Simulation summary

Within transition-state theory on optB88-vdW//r2SCAN+rVV10 (no better than guessing on published processes), the initial uptake of HfCl4 after the inhibitor benzotriazole (100 Pa; a full layer wherever it stays) on clean Cu(111) compared with amorphous SiO2 with an OH density of 4.1 nm⁻² (precursor at 10 Pa) (remark: r2SCAN+rVV10 missed its lab check on sticking probabilities; first steps on ideal surfaces, not a film's selectivity; one patch of a glass that a learned potential made; the limits are for a further step that takes 1 s or no time; the slab has a lower form; this approach missed its lab check on selectivity; uptake on Cu(111) is rough; uptake on SiO2 may be too low) is found to have a lower limit of the common logarithm of the Cu(111)-to-SiO2 uptake-rate ratio at 150 °C of -43.3, a lower limit of the common logarithm of the Cu(111)-to-SiO2 uptake-rate ratio at 250 °C of -37.1, a lower limit of the common logarithm of the Cu(111)-to-SiO2 uptake-rate ratio at 350 °C of -33.1, an upper limit of log10(R_Cu(111)/R_SiO2) for uptake at 150 °C of -30.9, an upper limit of log10(R_Cu(111)/R_SiO2) for uptake at 250 °C of -24.8 and an upper limit of log10(R_Cu(111)/R_SiO2) for uptake at 350 °C of -20.8.